First-principles data

An In atom (bonded to 6 O at 2.08 to 2.33 Å) in amorphous ternary oxide containing indium and zinc in a mole ratio of 5 to 1 (quenched sample no. 6, free of defects) was studied in r2SCAN (remark: such values missed their lab check, which had only other elements; a learned potential made the glass), where its ¹¹⁵In quadrupolar coupling constant C_Q equals -185 MHz and its electric field gradient asymmetry parameter equals 0.82.
Within r2SCAN, an In atom (bonded to 6 O at 2.13 to 2.27 Å) in In-Ga-Zn oxide (amorphous, 2:3:1 metal atomic ratio) (quenched sample no. 5, free of defects) (remark: such values missed their lab check, which had only other elements; a learned potential made the glass) is found to have a ¹¹⁵In quadrupolar coupling constant C_Q of -91 MHz and an electric field gradient asymmetry parameter of 0.35.
An In atom (bonded to 5 O; 2.63 Å from the defect) at interstitial H (charge -1; as a hydroxyl; nearest metals In at 2.6 Å, In at 2.6 Å, In at 2.8 Å, In at 2.9 Å and In at 3.3 Å) in amorphous ternary oxide containing indium and gallium in a mole ratio of 2 to 1 was studied in HSE06 on r2SCAN geometries (remark: such values missed their lab check, which had only other elements; a learned potential made the glass; metals trap two of the electrons, and in HSE06 such forms are almost never as stable as charge +1), where its ¹¹⁵In quadrupolar coupling constant C_Q equals 352 MHz.
An In atom (bonded to 6 O; to 5 O without the defect; 2.91 Å from the defect) at an O vacancy (charge +2; the missing O was bonded to 2 In and 1 Zn; nearest metals In at 2.3 Å, Zn at 2.6 Å, Zn at 2.8 Å, In at 2.9 Å and Zn at 3.2 Å) in In-Ga-Zn oxide (amorphous, 2:1:2 metal atomic ratio) was studied in r2SCAN (remark: such values missed their lab check, which had only other elements; a learned potential made the glass), where its ¹¹⁵In quadrupolar coupling constant C_Q equals 338 MHz and its electric field gradient asymmetry parameter equals 0.49.
Within r2SCAN, an In atom (bonded to 6 O at 2.02 to 2.36 Å) in amorphous In-Ga-Zn oxide (In:Ga:Zn = 10:1:1) (defect-free, quenched sample 5) (remark: such values missed their lab check, which had only other elements; a learned potential made the glass) is found to have a ¹¹⁵In quadrupolar coupling constant C_Q of -312 MHz and an electric field gradient asymmetry parameter of 0.32.
An In atom (bonded to 5 O; 3.81 Å from the defect) at an O vacancy (charge +2; the missing O was bonded to 3 Ga; nearest metals Ga at 2.2 Å, Ga at 2.2 Å, Ga at 2.8 Å, Ga at 2.9 Å and Ga at 3.5 Å) in amorphous ternary oxide containing indium and gallium in a mole ratio of 1 to 1 was studied in LAK on r2SCAN geometries (remark: such values missed their lab check, which had only other elements; a learned potential made the glass; the sign means little, as η is near 1), where its ¹¹⁵In quadrupolar coupling constant C_Q equals 225 MHz.
An In atom (bonded to 6 O at 2.12 to 2.40 Å) in amorphous In-Zn oxide (In:Zn = 2:1) (defect-free, quenched sample 4) was studied in r2SCAN (remark: such values missed their lab check, which had only other elements; a learned potential made the glass), where its ¹¹⁵In quadrupolar coupling constant C_Q equals -226 MHz and its electric field gradient asymmetry parameter equals 0.41.
An In atom (bonded to 5 O; 3.76 Å from the defect) at an O vacancy (charge +2; the missing O was bonded to 4 In; nearest metals In at 2.4 Å, In at 2.4 Å, In at 2.4 Å, In at 2.5 Å and In at 3.1 Å) in In₂O₃ in the amorphous phase was studied in HSE06 on r2SCAN geometries (remark: such values missed their lab check, which had only other elements; a learned potential made the glass), where its ¹¹⁵In quadrupolar coupling constant C_Q equals 278 MHz.